Compound, Symmetry, Case, Theory, Magnetic moment [μB per atom]
Fe7Co2 (10-10) surface, P-3m1, 13.7 Å thick, HSE03, 2.62
MoBiO4, Pnc2, -, optB86b-vdW, 0.17